Computed values

Compound & Space group & Functional & Formation energy [eV per atom] \\
\hline
Ag2AlGaSTe3 & P1 & HSE06 & -0.51 \\